Calculated properties

At the r²SCAN level, interstitial O near the interface of SiO2 on the polar faces of 4H-SiC (0.3 Å inside 4H-SiC at interface 1 with SiO2 (Si face, (0001)), bonds to 1 C plus 1 Si in the 0 charge state and to 4 Si in the -2 charge state) (remark: one site in one model; a metastable level in HSE06; its depth differs with its charge; the same calculation in HSE06 missed its lab check) shows a transition level above valence band of 4H-SiC (-1/-2) of 0.77 eV.